Task: estimate the r²SCAN+rVV10 result for ZrO$_{2}$ (polar orthorhombic Pca2₁) doped with Ga on 6.25% of the cation sublattice and charge-balanced by vacancies on 1.56% of O sites ((001) growth plane, -2% biaxial strain, disorder represented by a single quasi-random Zr$_{30}$Ga$_{2}$O$_{63}$ supercell).
Answer: Z*(Ga), mean 3.54 e, Z*(Zr), mean 5.34 e and Z*(O), mean -2.66 e

Task: estimate the r²SCAN+rVV10 result for wurtzite Al$_{0.75}$Sc$_{0.25}$N with 50% Ga on the cation sublattice (relaxed lattice parameters and positions (zero stress), one Ga$_{24}$Sc$_{12}$Al$_{12}$N$_{48}$ SQS, no configurational averaging).
Answer: average Z*$_{Born}$(Ga) for directions perpendicular to c 2.67 e, mean Z*$_{33}$ of Ga (3 ∥ c) 2.78 e, average Z*$_{Born}$(Al) for directions perpendicular to c 2.63 e, mean Z*$_{33}$ of Al (3 ∥ c) 2.73 e, average Z*$_{Born}$(Sc) for directions perpendicular to c 3.02 e and mean Z*$_{33}$ of Sc (3 ∥ c) 3.28 e